Computed values

* amorphous indium gallium oxide with an atomic In:Ga ratio of 1:2, Ga atom (with a share of the trapped electrons; neighbours O at 1.88, 1.92 and 1.93 Å; nearest metal Ga at 2.53 Å; 2.83 Å from the defect) at interstitial H (charge -1; as a hydroxyl; nearest metals Ga at 2.5 Å, Ga at 2.6 Å, In at 2.6 Å, Ga at 2.8 Å and In at 2.8 Å): r²SCAN (remark: such values missed their lab check; a learned potential made the glass; metals trap two of the electrons, and in HSE06 such forms are almost never as stable as charge +1; includes a lasting rearrangement of the glass) NQCC C_Q for Ga-71 -14.8 MHz, quadrupolar asymmetry parameter η$_Q$ 0.73
* OH-terminated α-cristobalite SiO$_2$(101) with 4.9 OH nm⁻² as single silanols, reaction Sn-O-H* + TiCl4 → Sn-O-TiCl3* + HCl (next cycle's ligand exchange; following O-H* + SnCl4 → O-SnCl3* + HCl and then O-SnCl3* + H2O → O-SnCl2(OH)* + HCl and then O-SnCl2(OH)* + H2O → O-SnCl(OH)2* + HCl and then O-SnCl(OH)2* + H2O → O-Sn(OH)3* + HCl; the grafted Sn is bonded to one O and one OH of the surface), calculated in a cell of 1.63 square nanometers: transition-state theory on rev-vdW-DF2//r2SCAN+rVV10 (remark: r2SCAN+rVV10 missed its lab check on barriers; a lower path may exist; the products lie above the transition state; the starting surface has a lower form) log10(r/s⁻¹) per free site from the gas at 1 Torr and 300 °C 3.9, log10(r/s⁻¹) per free site from the gas at 1 Torr and 400 °C 3.4, log10(k$_f$/s⁻¹) at 100 °C starting from the adsorbed pre-reaction complex 6.0, log10(k$_f$/s⁻¹) at 200 °C starting from the adsorbed pre-reaction complex 7.5, log10(k$_f$/s⁻¹) at 300 °C starting from the adsorbed pre-reaction complex 8.4, log10(k$_f$/s⁻¹) at 400 °C starting from the adsorbed pre-reaction complex 9.1
* monoclinic hafnium oxide (space group P2$_1$/c, #14), ($\mathrm{F_{O}}$ + $\mathrm{Mg_{Hf}}$) complex, charge 0, spin 1/2, on the O site with 3 Hf at a mean 2.08 Å, about C1 symmetry, nucleus: Hf with 7 O at 2.04 to 2.23 Å, 2.23 Å from the atom with the most spin: PBEsol on HSE06 geometries (remark: this charge is never the stable one) net unpaired spin inside the atomic Voronoi polyhedron -0.010 electrons
* BN (space group F-43m), C on N's site next to C on N's site, charge +1, spin 1/2, about C2v symmetry, nucleus: N with 4 B at 1.51 to 1.59 Å, 2.74 Å from the atom with the most spin, mean of 4 alike: DD-PBE0 on HSE06 geometries isotropic ¹⁴N hfcc 1.28 MHz, ¹⁴N dipolar HFCC A$_{dip}$ (A∥ = A$_{iso}$ + 2A_dip) 1.38 MHz, quadrupolar coupling constant C$_Q$ for nitrogen-14 0.41 MHz, net unpaired spin inside the atomic Voronoi polyhedron 0.020 electrons
* amorphous indium zinc oxide with an atomic In:Zn ratio of 1:1, Zn atom (bonded to 4 O; 3.19 Å from the defect) at an O vacancy with one H 4.1 Å away (charge -1; as H on metal; the missing O was bonded to 2 In and 2 Zn; the metals nearest to the vacant site are Zn at 1.6 Å, In at 1.8 Å, In at 2.5 Å, In at 3.1 Å and Zn at 3.3 Å): HSE06 on r2SCAN geometries (remark: such values missed their lab check; a learned potential made the glass; metals trap two of the electrons, and in HSE06 such forms are almost never as stable as charge +1) ⁶⁷Zn C_Q 17.1 MHz
* a shorted capacitor of polar (Pca21) Hf0.5Zr0.5O2 (001) between Mo(110) electrodes, 8 cation planes thick, ordered alloy, bcc Mo strained to fit the film, abrupt single-domain model, polarization counted from cubic fluorite, with Zn in place of all the outermost cations and 1 O removed for each outermost cation at its top interface: RPBE on r2SCAN+rVV10 geometries (remark: not checked against measurements) polarisation-induced change in mean electron barrier Δφ$_n$ (both interfaces, up state minus down state) -0.20 eV, [E(P↑) − E(P↓)]/A -0.74 J/m²
* ScAl (space group Pm-3m), free-standing 1.07 nm thick (111) film, 11 atomic layers, both faces Al-terminated, 300 K, current along [10-1]: RPBE on rescaled r2SCAN geometries (remark: not checked against measurements) width-normalized ballistic conductance 4.87 G₀/nm, specific ballistic conductance G$_b$/A 0.349 ×10¹⁵ S/m², ratio of ballistic conductance per cross-sectional area to that of the bulk 0.899, conductivity normalised by its bulk value at the same constant τ 0.522
* monoclinic zirconia, ($\mathrm{C_{O}}$ + $\mathrm{Ta_{Zr}}$) complex, charge -1, on the O site with 4 Zr at 2.15 to 2.27 Å, atom: C with 1 Ta at 1.98 Å and 3 Zr at 2.18 to 2.24 Å, part of the defect: r²SCAN net Bader charge on C in the ground state -1.69 e
* tetragonal molybdenum disilicide (space group I4/mmm, #139), isolated 1.19 nm thick (101) slab, 12-atomic-layer slab, both surfaces Si-terminated, unrelaxed spacing of 0.99 Å to the subsurface Mo layer, ordered N adlayer (7.4 atoms/nm²) on the top surface, T = 300 K, transport along [1$\bar{1}$$\bar{1}$]: r²SCAN (remark: not checked against measurements; partly reconstructed from the ideal cut) ballistic conductance per unit width at E − E$_F$ = -0.2 eV 5.29 G₀/nm, ballistic conductance per unit width at E − E$_F$ = -0.1 eV 4.58 G₀/nm, ballistic conductance per unit width at E − E$_F$ = +0.1 eV 4.27 G₀/nm, ballistic conductance per unit width at E − E$_F$ = +0.2 eV 3.62 G₀/nm
* the reaction SiH(CH3)3* → SiH(CH3)2* + CH3* on Mo(110) precovered with 10.7 F per nm², 1.12 nm² cell: r2SCAN+rVV10//rev-vdW-DF2 (remark: the same calculation in rev-vdW-DF2 missed its lab check on clean surfaces' barriers; the layer rearranges into a higher form than its reference, and a lower one may exist; the layer has a lower arrangement that the search missed; only an estimate, as no saddle converged) E$_a$ from the adsorbed reactant 1.13 eV
* clean rutile TiO$_2$(110) slab, ordered monolayer of the amine C12H27N (R-NH2 → RNH2*, R = dodecyl), coverage 3.49 molecules nm⁻², 2 per surface cell: rev-vdW-DF2 (remark: this kind of calculation missed its lab check; sensitive to the slab's thickness; such tilts were far too large) average cant angle of the tails, measured from the surface normal 56 deg
* β-Ga2O3 (space group C2/m), In on Ga's site next to Sn on Ga's site, charge +1, on the Ga site with 6 O at 1.94 to 2.07 Å, atom: Sn with 6 O at 2.01 to 2.11 Å, part of the defect: HSE06 ΔSCF on r2SCAN geometries (remark: such values missed their lab check, which had only other elements) Sn 3d XPS chemical shift vs. Sn on the Ga site (q = +1) 0.01 eV
* amorphous indium gallium oxide with an atomic In:Ga ratio of 1:1, Ga atom (bonded to 4 O; 2.85 Å from the defect) at an O vacancy with one H 3.7 Å away (charge -1; as H on metal; the missing O was bonded to 1 In and 2 Ga; the metals nearest to the vacant site are In at 1.5 Å, In at 2.0 Å, In at 2.4 Å, In at 3.3 Å and Ga at 3.3 Å): r²SCAN (remark: such values missed their lab check; a learned potential made the glass; it may ionize in a larger cell; metals trap two of the electrons, and in HSE06 such forms are almost never as stable as charge +1) NQCC C_Q for Ga-71 -24.6 MHz, quadrupolar asymmetry parameter η$_Q$ 0.79
* 2H-WS2 (P63/mmc) with V on 3.12% of the W sites (5.7×10²⁰ cm⁻³), bulk layered crystal, periodic array of neutral dopants, at the undoped r2SCAN+rVV10 lattice, no spin-orbit coupling: r2SCAN on r2SCAN+rVV10 geometries (remark: the same calculation in HSE06 missed its lab check) conductivity effective mass of the undoped host with the same number of holes in the rigid-band model 0.765 m_0, unscreened plasma energy of the undoped host in the rigid-band approximation at the same hole concentration 1.02 eV
* cubic Ga$_3$AlP$_4$ (space group P$\bar{4}$3m, #215), point defect $\mathrm{Ir_{Al}}$, alloy with an ordered atomic arrangement: r²SCAN (remark: the spin is unsure) unpaired electron count at charge +2 0.0
* the reaction SiH(CH3)3* → SiH(CH3)2* + CH3* on Ir(111) precovered with 2.5 Me-amd per nm², 1.61 nm² cell, Me-amd: N,N'-dimethylacetamidinate: optB88-vdW//rev-vdW-DF2 (remark: the same calculation in rev-vdW-DF2 missed its lab check on clean surfaces' barriers; the clean surface's value is doubtful; the clean surface's cell may differ in width) E$_{TS}$(covered) − E$_{TS}$(clean), both relative to the gas phase 0.73 eV
* substitutional In on an Hf site near the amorphous HfO$_2$/amorphous In$_3$GaZn$_2$O$_8$ interface, 6-coordinated site (all O) in amorphous HfO$_2$, 1.2 Å away from interface 2: TASK (remark: one site in one model; involves a charge at which the stack's own anions bond to each other; the same calculation in HSE06 missed its lab check) ε(+1/-1) − E$_{VBM}$, a-In$_3$GaZn$_2$O$_8$ 0.24 eV
* 2H-aluminum nitride, ($\mathrm{S_{N}}$ + $\mathrm{V_{Al}}$) complex, charge -1, spin 1/2, about C1 symmetry, nucleus: Al with 3 N at 1.86 to 1.88 Å and 1 S at 2.23 Å, 5.16 Å from the atom with the most spin: DD-PBE0 on HSE06 geometries aluminum-27 nuclear quadrupole coupling eQV_zz/h 8.08 MHz, net unpaired spin inside the atomic Voronoi polyhedron 0.009 electrons
* α-Al2O3 (space group R-3c), Hf on Al's site next to Hf on Al's site, charge -1, spin 1/2, about Ci symmetry, nucleus: O with 3 Al at 1.83 to 2.11 Å and 1 Hf at 2.13 Å, 2.13 Å from the atom with the most spin, mean of 2 alike: PBEsol on HSE06 geometries isotropic ¹⁷O hyperfine constant A$_{iso}$ -3.32 MHz, ¹⁷O anisotropic hfi parameter (A∥ − a)/2 -4.17 MHz, ¹⁷O C$_Q$ 2.59 MHz, net unpaired spin inside the atomic Voronoi polyhedron 0.050 electrons
* cleavage of the Ge-H bond in Ge(GeH$_3$)$_3$-H (Ge cluster model) by aqueous NH$_2$O⁻, 1 M etchant, +3 explicit H2O, direct reaction, no adduct formed: ωB97M-V/SMD//B3LYP-D4 (remark: this method missed its lab check) ΔG$_{RC}$ relative to isolated reactants (T = 25 °C) 23.6 kJ mol⁻¹, transition-state Gibbs energy with respect to the separated reactants at 25 °C (Ge-O bond forming, Ge-H bond breaking, hydrogen transfer) 122.9 kJ mol⁻¹, product-complex free energy at 25 °C, referenced to the free reactants 34.0 kJ mol⁻¹
* S on O's site near the interface of amorphous HfO2 on monolayer MoS2, 1.2 Å into the amorphous HfO2 from interface 1, at a site bonded to 3 Hf: HSE06+D3(BJ) (remark: one site in one model; includes a wider rearrangement of the stack; not converged with the cell's size; this method missed its lab check) ε(+4/0) − E$_{VBM}$, a-HfO$_2$ 1.99 eV, (+4/0) charge transition level below the CBM of amorphous HfO$_2$ 3.56 eV
* amorphous In-Ga-Zn oxide (In:Ga:Zn = 2:1:3), In atom (neighbours O at 2.08, 2.10, 2.15, 2.23, 2.25 and 2.43 Å; nearest metal Zn at 2.83 Å; 2.58 Å from the defect) at interstitial H (charge +1; as a hydroxyl; nearest metals In at 2.6 Å, Ga at 2.6 Å, In at 2.7 Å, In at 3.1 Å and In at 3.2 Å): HSE06 ΔSCF on r2SCAN geometries (remark: not checked against measurements; a learned potential made the glass; includes a lasting rearrangement of the glass; without the cell's charged background, about 0.2 eV higher per unit of positive charge) In 3d core-level binding energy shift relative to the In average in the defect-free film 0.04 eV
* β-phase Si$_3$N$_4$ (0001) surface with areal densities of 6.0 NH$_2$/nm² and 6.0 NH/nm², band of the rock of CH3 bonded to N (mixed with the antisymmetric N-C stretch of CH3 bonded to N; the 4th highest in wavenumber of 4 such; one mode per cell) at the reacting site after the step N-H* + SiMe3(NMe2) → N-SiMe2(NMe2)* + CH4, cell covering 1.5 square nanometres: GGA-PBEsol (remark: not checked against measurements; the product may have lower forms) IR intensity per cell with the field normal to the surface 0.1 km/mol
* initially bare 4H-SiC(11$\bar{2}$0) slab + 1.9 H nm⁻², removal of one surface atom as SiH(g), simulation cell with a 1.07 nm² cross-section parallel to the surface: RPBE//r2SCAN+rVV10 (remark: not checked against measurements; an upper bound) energy required for removal at the least strongly held site found, any ligands being taken from the surface 8.07 eV